formula & space group & functional & remark & result \\
\hline
ErW(CN)8·4H2O & #129 & r2SCAN+rVV10 & 4f levels left out & exfoliation energy normalised by in-plane area 44.2 meV Å⁻²; E_exfol/atom 79 meV atom⁻¹; interlayer binding energy without relaxation of the isolated layer 84.0 meV Å⁻²; monolayer E_vac − E_VBM 6.87 eV \\
AlSbSe3 & #36 & r2SCAN+rVV10 & - & exfoliation energy normalised by in-plane area 19.7 meV Å⁻²; E_exfol/atom 99 meV atom⁻¹; exfoliation energy for a more favorable stacking order 21.3 meV Å⁻² \\
MnGe2I6 & #162 & r2SCAN+U+rVV10 & - & exfoliation energy normalised by in-plane area 13.2 meV Å⁻²; E_exfol/atom 67 meV atom⁻¹; monolayer E_vac − E_VBM 6.05 eV \\
C6H6Cl2KNO3S & #14 & r2SCAN+rVV10 & - & exfoliation energy normalised by in-plane area 16.0 meV Å⁻²; E_exfol/atom 13 meV atom⁻¹; monolayer E_vac − E_VBM 6.30 eV; electron affinity (EA) of a single layer 2.65 eV \\